1. amorphous InZnO_x (In/Zn = 2/1), In atom (with a share of the trapped electrons; neighbours O at 2.11, 2.22, 2.35 and 2.47 Å; nearest metal In at 2.85 Å; 1.99 Å from the defect) at an O vacancy holding one H (charge -1; as H on metal; the missing O was bonded to 3 In; nearest metals In at 1.9 Å, In at 2.0 Å, In at 2.7 Å, Zn at 3.0 Å and Zn at 3.1 Å): r2SCAN (remark: such values missed their lab check, which had only other elements; a learned potential made the glass; it may ionize in a larger cell; metals trap two of the electrons, and in HSE06 such forms are almost never as stable as charge +1) quadrupole coupling constant C_Q of ¹¹⁵In -276 MHz, quadrupolar asymmetry parameter ηQ 0.82
2. amorphous InZnO_x (In/Zn = 5/1), In atom (bonded to 7 O; 3.60 Å from the defect) at an O vacancy (charge 0; the missing O was bonded to 1 In and 2 Zn; nearest metals Zn at 1.6 Å, Zn at 1.6 Å, In at 1.8 Å, In at 3.1 Å and In at 3.6 Å): LAK on r2SCAN geometries (remark: such values missed their lab check, which had only other elements; a learned potential made the glass) quadrupole coupling constant C_Q of ¹¹⁵In -259 MHz